Calculated properties

When Mg3CaSe4 (Pm-3m) is calculated with hybrid DFT (HSE06) (remark: doubtful: it includes the strain energy of another functional's geometry), the energy of mixing from MgSe and CaSe in the Fm-3m structure is 58.49 meV/atom. When MgCa3Se4 (Pm-3m) is calculated with WC, the energy of mixing from MgSe and CaSe in the Fm-3m structure is 36.57 meV/atom.